Simulation summary

r2SCAN-D4/SMD//B3LYP-D4 with 12 explicit outer waters run on the aqueous half-reaction [MoOCl2(H2O)3] + H⁺ + e⁻ ⇌ [MoCl2(OH)(H2O)3] (remark: the method's mean absolute error on like measurements is 0.30 V) finished: standard redox potential (vs. SHE) = 0.21 V
r2SCAN-D4/SMD//B3LYP-D4 with 12 explicit outer waters run on coupled transfer of 2 e⁻ and 2 H⁺ to the [TeO(OH)5]⁻ anion in water to form [TeO2(OH)(H2O)]⁻ plus 2 H2O (remark: the method's mean absolute error on like measurements is 0.30 V) finished: standard redox potential (vs. SHE) = 0.83 V